{"formula": "the aqueous cleavage of the Si-O bond of Si(OSiH3)2(OCH3)-OSiH3 (a cluster model of SiO2) by water", "case": "3 further explicit waters, in pure water, associative path", "xc": "r2SCAN-D4/SMD//B3LYP-D4", "remark": "this method missed its lab check", "Gibbs energy of the product complex relative to the separated reactants (25 °C) [kJ/mol]": 22.2}
{"formula": "the aqueous cleavage of the Si-O bond of SiF3-OSi(CH3)3 (a cluster model of a silylated oxide or low-k film) by HF", "case": "3 further explicit waters, etchant at 1 mol/L, associative path", "xc": "ωB97M-V/SMD//B3LYP-D4", "remark": "this method missed its lab check", "Gibbs energy of the product complex relative to the separated reactants (25 °C) [kJ/mol]": 18.4}
{"formula": "aqueous cleavage of the Si-O bond of SiF3-OSO2OH (a cluster model of SiO2 in sulfuric acid) by H3PO4", "case": "explicit solvation by 3 further H2O, 1 mol dm⁻³ etchant, by an associative mechanism", "xc": "ωB97M-V/C-PCM//B3LYP-D4", "remark": "this method missed its lab check", "Gibbs energy of the product complex relative to the separated reactants (25 °C) [kJ/mol]": -22.4}
{"formula": "attack of aqueous F⁻, accompanied by NH4⁺, that breaks the Si–Si bond of the Si cluster model Si(OH)3-SiH3", "case": "3 extra explicit H2O, [preassociated etchant] = 1 M, associative mechanism", "xc": "ωB97M-V/SMD//B3LYP-D4", "remark": "this method missed its lab check", "Gibbs energy of the product complex relative to the separated reactants (25 °C) [kJ/mol]": -92.5}
{"formula": "F⁻-assisted hydrolysis of the Si–Si bond in the silicon cluster model Si(SiH3)(OH)2-SiH3 in aqueous solution", "case": "explicit solvation by 3 further H2O, 1 mol dm⁻³ etchant, by an associative mechanism", "xc": "r2SCAN-D4/SMD//B3LYP-D4", "remark": "this method missed its lab check", "Gibbs energy of the product complex relative to the separated reactants (25 °C) [kJ/mol]": -102.2}
{"formula": "rupture of the Si–N bond of SiF3-NHSiH3 (a model cluster for silicon nitride) by a water molecule with the aid of the F⁻ anion in aqueous solution", "case": "explicit solvation by 3 further H2O, 1 mol dm⁻³ etchant, by an associative mechanism", "xc": "ωB97M-V/SMD//B3LYP-D4", "remark": "this method missed its lab check", "Gibbs energy of the product complex relative to the separated reactants (25 °C) [kJ/mol]": -37.0}
{"formula": "aqueous cleavage of the In-O bond of In(OH)2(H2O)-OZn(OH)(H2O)2 (a cluster model of an oxide of In, Ga, Zn or Sn, such as IGZO or ITO) by HF", "case": "3 added explicit waters, c(etchant) = 1 mol/L, via initial addition of the new group to the metal", "xc": "PBE0-D3(BJ)/SMD//B3LYP-D4", "remark": "this method missed its lab check; includes the metal's uptake of water; the metal may hold too few waters; forms with a further bridge, which can be much lower, were left out", "Gibbs energy of the product complex relative to the separated reactants (25 °C) [kJ/mol]": -18.5}
{"formula": "Ti(OH)3-NH2 + HCl reaction in water (Ti–N cleavage, cluster model of an oxidized Ti nitride surface)", "case": "explicit solvation by 3 extra waters, 1 molar etchant in preassociated form, bond from metal to entering group formed first", "xc": "ωB97M-V/C-PCM//B3LYP-D4", "remark": "this method missed its lab check; includes the metal's uptake of water; the metal may hold too few waters", "Gibbs energy of the product complex relative to the separated reactants (25 °C) [kJ/mol]": -59.5}
{"formula": "the aqueous cleavage of the Si-Sb bond of SiH2(OH)-SbH2 (a cluster model of antimony-doped silicon) by F⁻", "case": "3 further explicit waters, etchant at 1 mol/L, associative path", "xc": "DLPNO-CCSD(T)/CBS//B3LYP-D4 plus ωB97M-V/SMD solvation", "remark": "this method missed its lab check", "Gibbs energy of the product complex relative to the separated reactants (25 °C) [kJ/mol]": -34.5}
{"formula": "aqueous cleavage of the Si-O bond of SiF2-O in the ring SiF2O(SiH2O)3 (a cluster model of SiO2) by water (helped by H3PO4)", "case": "explicit solvation by 3 further H2O, 1 mol dm⁻³ etchant, by an associative mechanism", "xc": "ωB97M-V/C-PCM//B3LYP-D4", "remark": "this method missed its lab check", "Gibbs energy of the product complex relative to the separated reactants (25 °C) [kJ/mol]": 31.4}
{"formula": "aqueous cleavage of the Si-O bond of SiF3-OAs(OH)2 (a cluster model of arsenic-doped oxide) by water", "case": "associative mechanism, in pure water, 3 extra water molecules treated explicitly", "xc": "ωB97M-V/SMD//B3LYP-D4", "remark": "this method missed its lab check", "Gibbs energy of the product complex relative to the separated reactants (25 °C) [kJ/mol]": 9.9}
{"formula": "Si–O bond cleavage in Si(OH)3-OZr(OH)3 (zirconium silicate cluster model) by HF2⁻ in aqueous solution", "case": "explicit solvation by 3 further H2O, 1 mol dm⁻³ etchant, by an associative mechanism", "xc": "LC-ωPBE-D3(BJ)/SMD//B3LYP-D4", "remark": "this method missed its lab check; includes the metal's uptake of water; the metal may hold too few waters; forms with a further bridge, which can be much lower, were left out", "Gibbs energy of the product complex relative to the separated reactants (25 °C) [kJ/mol]": -28.3}
{"formula": "the aqueous cleavage of the Si-B bond of Si(OH)3-BH3⁻ (a cluster model of boron-doped silicon) by water", "case": "3 further explicit waters, in pure water, direct path with no adduct", "xc": "PBE0-D3(BJ)/SMD//B3LYP-D4", "remark": "this method missed its lab check", "Gibbs energy of the product complex relative to the separated reactants (25 °C) [kJ/mol]": -83.9}
{"formula": "the aqueous cleavage of the Si-O bond of Si(OH)F2-OSiH3 (a cluster model of SiO2) by HF with H3O⁺", "case": "3 further explicit waters, etchant at 1 mol/L, its parts already together, associative path", "xc": "PBE0-D3(BJ)/SMD//B3LYP-D4", "remark": "this method missed its lab check", "Gibbs energy of the product complex relative to the separated reactants (25 °C) [kJ/mol]": 30.3}
{"formula": "reaction in water in which HF, acting with HCl, cleaves the Si–O bond of a Si(OSiH3)2(OH)-OSiH3 cluster used to model SiO2", "case": "3 extra explicit H2O, [preassociated etchant] = 1 M, associative mechanism", "xc": "LC-ωPBE-D3(BJ)/SMD//B3LYP-D4", "remark": "this method missed its lab check", "Gibbs energy of the product complex relative to the separated reactants (25 °C) [kJ/mol]": 14.6}
{"formula": "Si–Si bond cleavage in the SiGe cluster model Si(GeH3)2(OH)-SiH3 by OH⁻ in aqueous solution", "case": "explicit solvation by 3 further H2O, 1 mol dm⁻³ etchant, by an associative mechanism", "xc": "r2SCAN-D4/SMD//B3LYP-D4", "remark": "this method missed its lab check", "Gibbs energy of the product complex relative to the separated reactants (25 °C) [kJ/mol]": -94.8}